- amorphous HfO2 with 6.7 OH per nm², Si atom (bonded to 2 C and 2 Cl, and to O of the surface) of intact adsorbed SiMe2Cl2, coverage 0.84 per nm²: PBEsol ΔSCF on r2SCAN+rVV10 geometries (remark: its lab check passed, but had no case like this; one small patch, and a learned potential made the glass; at best metastable, as a reacted form is lower; a bond of the surface opens) binding energy E$_b$ of the silicon 2p3/2 level with respect to the vacuum level of the surface without adsorbates (calibrated to one measured line) 106.23 eV
- an adlayer of EtCp on Ir(100), 1.86 nm² cell: rev-vdW-DF2 WF at 0.5 per nm² 5.09 eV, average net Bader charge on each adsorbate at 0.5 nm^-2 -0.08 e, WF at 1.1 per nm² 4.61 eV, average net Bader charge on each adsorbate at 1.1 nm^-2 -0.16 e, WF at 1.6 per nm² 4.22 eV, average net Bader charge on each adsorbate at 1.6 nm^-2 -0.20 e
- reaction Hf(CH3)2Cp2* → Hf(CH3)Cp2* + CH3* on Hf/N-terminated HfN(100): RPBE//rev-vdW-DF2 (remark: this method puts whole depositions too far uphill; an adsorbed state has a lower form, perhaps behind a barrier) surface reaction energy ΔE, each adsorbate in its own cell 0.09 eV
- clean Mo(110), band of the B-Cl stretch of Cl bonded to B and Mo (mixed with the symmetric Mo-B stretch of B bonded to two Cl and three Mo; one mode per cell) at the reacting site after the step BCl3 → BCl2* + Cl*, 1.1 nm² per periodic cell: r2SCAN+rVV10 (remark: such values missed their lab check in r2SCAN+rVV10; the product may have lower forms) harmonic vibrational frequency 647 cm-1
- ferroelectric TaLiO$_3$, P dopant on a Ta site ($\mathrm{P_{Ta}}$), atoms exchanged with reservoirs of the pure elements: hybrid DFT (HSE06) (remark: a hybrid suits this metal reservoir poorly; not checked against measurements) energy of defect formation with the Fermi level at the gap centre 4.68 eV, defect charge state q (E$_F$ at midgap) 0.00 e, defect formation energy ΔH$_D$,q (q = +4, E$_F$ = E$_V$) -2.54 eV, defect formation energy ΔH$_D$,q (q = +2, E$_F$ = E$_V$) 0.91 eV, defect formation energy ΔH$_D$,q (q = 0, E$_F$ = E$_V$) 4.68 eV, defect formation energy ΔH$_D$,q (q = -2, E$_F$ = E$_V$) 13.51 eV
- In-Ga-Zn oxide (amorphous, 1:3:2 metal atomic ratio), O atom (bonded to 2 Ga and 1 Zn; 3.76 Å from the defect) at an O vacancy (charge +2; the missing O was bonded to 1 In, 2 Ga and 1 Zn; nearest metals In at 2.1 Å, Zn at 2.3 Å, Ga at 2.4 Å, Ga at 2.4 Å and In at 2.8 Å): HSE06 on r2SCAN geometries (remark: such values missed their lab check; a learned potential made the glass) ¹⁷O C_Q -4.89 MHz
- clean Pd(111), surface Pd atom (bonded to 9 Pd, and to Al of the adsorbate; level with the adsorbate-free surface's top heavy atom; one of 3 alike) beside reacted AlEt3 (split into C2H5Al (on Pd) and 2 × C2H5 (on Pd)), surface coverage 0.95 nm⁻²: r2SCAN+rVV10 (remark: other products may be lower) lower end of the Pd–Pd bond-length range 2.72 Å, maximum Pd–Pd bond length 2.84 Å, Pd–Al bond length to the adsorbate 2.40 Å
- the gas-phase abstraction SiH(CH3)3 + Cl → Si(CH3)3 + HCl: transition-state theory with Eckart tunneling on ωB97M-V//ωB97X-D3(BJ) (remark: in ωB97M-V at 300 °C it's limited by collisions, so only an upper bound; overstated, as the saddle lies below the reactants) log10 of the per-collision reaction probability at 100 °C in the high-pressure limit 0.0, log10 of the per-collision reaction probability at 200 °C in the high-pressure limit 0.0, log10 of the per-collision reaction probability at 300 °C in the high-pressure limit 0.0, log10 of the per-collision reaction probability at 400 °C in the high-pressure limit 0.0
- AlAs (F$\bar{4}$3m), isotropic in-plane tensile strain, (100) orientation, out-of-plane lattice spacing optimized: DFT (r2SCAN) true stress averaged over the two in-plane directions at ε$_{biax}$ = 24% 14.5 GPa
- α-Al$_2$O$_3$, Mo dopant on an Al site ($\mathrm{Mo_{Al}}$), charge -1, spin 1, about C3 symmetry, nucleus: O with 3 Al at 1.80 to 2.00 Å and 1 Mo at 2.12 Å, 2.12 Å from the atom with the most spin, mean of 3 alike: r2SCAN on HSE06 geometries ¹⁷O quadrupolar coupling constant C$_Q$ 2.28 MHz, net spin within the atom's Voronoi cell 0.048 electrons
- ZnTe (F$\bar{4}$3m), P dopant on a Te site next to a H interstitial defect ($\mathrm{P_{Te}}$–$\mathrm{H_{i}}$), charge 0, C3v symmetry, local vibrational mode: the 3rd highest of 7 found about its light atoms, 2-fold degenerate: PBEsol at r2SCAN's lattice (remark: the defect has a further local mode, which wasn't calculated) harmonic vibrational frequency (64-site supercell, single k-point) 316 cm-1
- neodymium-doped tetragonal HfO$_2$ (space group P42/nmc) with Nd on 6.25% of its cation sites and compensating vacancies on 1.56% of its O sites, ε$_{xx}$ = ε$_{yy}$ = 0% referred to the polar phase's (111) plane, this phase's own lowest-energy orientation, one SQS realization, Hf$_{30}$Nd$_2$O$_{63}$: DFT (r2SCAN) (remark: the same calculation in r2SCAN+rVV10 missed its lab check; the tetragonal cell is distorted, and is tetragonal only on average) ΔE relative to the polar Pca2_1 film 32.0 meV per formula unit
- c-In$_2$O$_3$, Mo dopant on an In site next to an In monovacancy ($\mathrm{Mo_{In}}$–$\mathrm{V_{In}}$), most stable geometry for each charge state: hybrid DFT (HSE06) (remark: not checked against measurements) relaxation volume ΔV$_{rel}$ of the 0 charge state 0.1 Å³, lowest (most negative or least positive) strain derivative of the formation energy among defect orientations, (001) biaxial tension, q = 0 -42 meV/%, upper bound over defect orientations of the formation energy change per unit tensile biaxial strain in the (001) plane, defect charge 0 23 meV/%, strain derivative of the defect formation energy for uniaxial stress along [110] (tensile strain positive), charge state 0, minimum over defect orientations -19 meV/%, strain sensitivity of the defect formation energy under [110] uniaxial tensile stress, signed maximum over orientations (q = 0) 28 meV/%
- amorphous In-Ga-Zn oxide (In:Ga:Zn = 5:1:6), H atom (neighbours In at 1.88 Å (which has 4 O), In at 2.01 Å (5 O), In at 2.15 Å (5 O); nearest O at 2.45 and 2.54 Å) at an O vacancy with one H 3.5 Å away (charge 0; as H on metal; the missing O was bonded to 3 In; the metals nearest to the vacant site are In at 2.0 Å, In at 2.3 Å, In at 2.5 Å, In at 2.8 Å and Zn at 3.4 Å): HSE06 on r2SCAN geometries (remark: a learned potential made the glass; it may ionize in a larger cell; this form is never the stable one in HSE06) site-projected s spin magnetisation (PAW sphere) 0.005 electrons
- reaction Al(C2H5)2(acac)* → Al(C2H5)(acac)* + C2H5* on Al/Cu-terminated η2-CuAl(001) (axes b < c < a), acac: acetylacetonate: r2SCAN+rVV10//rev-vdW-DF2 (remark: this method puts whole depositions too far uphill) surface reaction energy ΔE, each adsorbate in its own cell -0.58 eV
- In-Ga-Zn oxide (amorphous, 3:2:1 metal atomic ratio), O atom (bonded to 2 Ga and 1 Zn; 2.65 Å from the defect) at an O vacancy holding one H (charge -1; as H on metal; the missing O was bonded to 2 In, 1 Ga and 1 Zn; nearest metals Ga at 2.1 Å, In at 2.1 Å, Zn at 2.5 Å, In at 2.5 Å and In at 3.6 Å): DFT (r2SCAN) (remark: such values missed their lab check; a learned potential made the glass; metals trap two of the electrons, and in HSE06 such forms are almost never as stable as charge +1; includes a lasting rearrangement of the glass) ¹⁷O C_Q 3.29 MHz, asymmetry η$_Q$ of the quadrupole coupling tensor 0.35
- layered hexagonal AlN co-doped with 8.33 cat% Ca and 8.33 cat% Ti, held flat, in-plane lattice fixed to that of wurtzite (0001) at -2% biaxial strain, one Al$_{40}$Ca$_4$Ti$_4$N$_{48}$ special quasirandom structure: r2SCAN+rVV10 Bader charge of Al (average) 2.52 e, Bader charge of Ca (average) 1.33 e, Bader charge of Ti (average) 2.05 e, Bader charge of N (average) -2.38 e
- 3C-SiC (F-43m), interstitial Si, net spin 1 μB at charge +1 and 0 μB at charge 0: hybrid DFT (HSE06) (remark: one charge is never the lowest (negative U); such barriers missed their lab check, and real ones can be far lower) classical barrier for electron capture at charge state +1 (configuration-coordinate diagram) 0.22 eV, electron capture barrier from Marcus theory (initial charge state +1) 0.15 eV, hole capture barrier from Marcus theory (initial charge state 0) 1.32 eV
- elementary step SiH$_3$Cl* → SiH$_3$* + Cl* on RuSi(110) (CsCl structure, Ru/Si termination) precovered with 13.4 O nm⁻², slab cell with a surface area of 0.97 nm²: harmonic transition-state theory on RPBE//rev-vdW-DF2 (remark: the layer has a lower arrangement that the search missed; the barrier may be too high, as the path starts above the reactants' lowest state; the surface itself rearranges; counts from the reactant's rearranged layer; the top may be too high, as its layer is in a higher form than the reactant's; may include a further rebuilding of the surface) log10(reaction probability per collision from the gas) at 300 °C, site blocking by the layer ignored -32.6
- zinc-blende SiGe (F$\bar{4}$3m), Cr dopant on a Si site ($\mathrm{Cr_{Si}}$), an ordered alloy, charge -1, spin 3/2, about C3v symmetry, nucleus: Si with 4 Ge at 2.37 to 2.41 Å, 3.87 Å from the atom with the most spin, mean of 3 alike: DD-PBE0 on HSE06 geometries (remark: may be spin-contaminated) net spin within the atom's Voronoi cell 0.000 electrons
- w-AlN, Hf dopant on an Al site next to a N monovacancy ($\mathrm{Hf_{Al}}$–$\mathrm{V_{N}}$), charge 0, spin 1, about Cs symmetry, nucleus: Al with 4 N at 1.87 to 1.90 Å, 5.31 Å from the atom with the most spin, mean of 2 alike: hybrid DFT (HSE06) (remark: the isotropic part lacks core polarization) ²⁷Al isotropic hyperfine coupling constant 10.6 MHz, ²⁷Al anisotropic hyperfine constant b (A∥ = a + 2b) 0.89 MHz
- product complex of Mo(N(CH$_3$)$_2$)4 + SiH$_2$Cl$_2$ → Mo(N(CH$_3$)$_2$)3(SiHCl$_2$) + HN(CH$_3$)$_2$ (gas-phase silylation), singlet spin state: ωB97X-D3(BJ) H-N internuclear distance for the bond formed in going from reactants to products 1.01 Å, Mayer bond index of the H-N bond that the reaction creates 0.93
- Ta$_2$N (P$\bar{3}$1m), Cd dopant on a N site ($\mathrm{Cd_{N}}$), lowest-energy inequivalent site: DFT (r2SCAN) (remark: not checked against measurements) Cd impurity formation energy, referenced to bulk Cd and N$_2$ 10.39 eV
- gaseous IrMe(CO)3, name: tricarbonyl(methyl)iridium: CCSD(T)//ωB97X-D3(BJ) (remark: not checked against measurements) vertical ionisation energy (VIE) 8.64 eV, IP_ad 8.50 eV, vertical electron affinity 0.96 eV, EA (adiabatic) 1.19 eV, vertical detachment energy of the anion 1.24 eV